Simulation summary

formula  space group  system  method  remark  result  expt.
Nb3In(100) surface  Pm-3n  -  DFT-r2SCAN  -  surface energy 1.98 J/m2  -
AlSi6C7H  P-3m1  -  r²SCAN+rVV10  -  density 3.02 g/cm³; energy above competing phases 65 meV/atom; cohesive energy 6.17 eV/atom  -
Y3O4F  R-3m  -  r²SCAN, with faces that a learned potential relaxed and DFT didn't  -  formation energy of a 5 nm particle, from slabs that a learned potential relaxed and DFT didn't -3.852 eV per atom  -
ZrTiTaW2C5  P3m1  -  DFT-r2SCAN  -  volume 10.9 Å³/atom  -
Bi3B4Br5  P1  -  DFT-HSE06  -  calculated least direct gap 1.66 eV  -
Rb13Ag2P5  Cmcm  -  r²SCAN+rVV10  -  formation energy -0.35 eV/atom  -
Gd3Mg2AlSi2O12  I41/acd  -  DFT-r2SCAN  the magnetic order is undecided  largest atomic moment 6.88 μB; magnetisation 0.00 T; lead of parallel spins over the best other order -1 meV per magnetic atom  -
W2Pd(001) surface  C2/m  -  the study of adsorption in HSE06+D4 (starting from r²SCAN's structures)  -  adsorption energy of H by HSE06+D4 -0.40 eV  -
ordered Hg2TiTe1.5S0.5  P-3m1  -  DFT-r2SCAN  -  density 8.21 g/cm³; energy above competing phases 55 meV/atom; cohesive energy 2.66 eV/atom; states at Fermi level 0.37 per eV per atom  -
beta1-PdZn(112) surface  -  -  DFT-r2SCAN  -  surface energy 1.56 J/m2  -
Th2RhCu2(111) surface  Cmcm  -  DFT-PBEsol  -  surface energy 1.37 J/m2  -
HgInS2  R-3m  -  DFT-r2SCAN  -  bulk modulus 66 GPa  -
Lu3Si2  P4/mbm  -  DFT-r2SCAN  -  volume 21.6 Å³/atom  -
CuAl3PN5  P-421m  -  DFT-r2SCAN  -  bulk modulus 218 GPa  -
Li2Ni2InO5  C2/m  -  DFT-r2SCAN  -  largest atomic moment 1.33 μB; magnetisation 0.37 T; size of the spin polarisation at Fermi level 100 %; lead of parallel spins over the best other order 4 meV per magnetic atom  -
Sc8C5H3  P-4m2  -  DFT-PBEsol  -  net magnetic moment 0.00 μB/atom  -
defect chalcopyrite ZnAl2Se4(100) surface  -  -  r²SCAN+rVV10  -  ionization energy 6.12 eV  -
Mg2Ga4O2S5Cl2  P-3m1  -  r²SCAN+rVV10  -  volume 18.6 Å³/atom  -
Nb10ZnAl4  P42/mnm  compare: mixture  DFT (LDA)  -  volume in LDA 16.22 Å³ per atom; formation energy in LDA -0.268 eV per atom  -
RbK2AuO  I212121  -  DFT-r2SCAN  -  calculated least direct gap 0.65 eV; calculated band gap with spin-orbit coupling 0.53 eV  -
Cs2LiGaAs2  Pmma  -  HSE06+D3  -  formation energy -0.58 eV/atom  -
Be3ZnPo4(10-10) surface  P3m1  -  r²SCAN+rVV10  -  surface energy 0.37 J/m2  -
Ba2Ca6Rh  Fm-3m  -  r²SCAN+rVV10  -  shear modulus 8 GPa; Young's modulus 20 GPa  -
La2S3  I-42d  -  DFT-r2SCAN  -  formation energy -2.50 eV/atom  La2S3 (phase not stated): formation enthalpy = -306.8 kcal/mol, or -2.661 eV/atom (298 K)
SrY5ZnS5  P4/nmm  -  DFT-r2SCAN  -  bulk modulus 79 GPa  -
Th3N4  R-3m  -  r²SCAN+rVV10  -  bulk modulus 159 GPa  -
HgZn2GaAsSe3  Pmm2  -  DFT-r2SCAN  -  electronic permittivity by r2SCAN 8.80  -
Y2ZnSe4  Cmcm  -  r²SCAN+rVV10  -  formation energy -1.71 eV/atom  -
LiTl2ZnAlS4  C222  -  DFT-HSE06  -  calculated least direct gap 2.60 eV; calculated band gap with spin-orbit coupling 2.16 eV  -
Co2VN3  Imm2  -  DFT-r2SCAN  -  volume 10.6 Å³/atom  -
CaLa2SnO6(010) surface  P21/c  -  r²SCAN+rVV10  -  surface energy 1.32 J/m2  -
GaAl3Sb4  P-43m  -  DFT-HSE06  -  calculated band gap 1.12 eV  -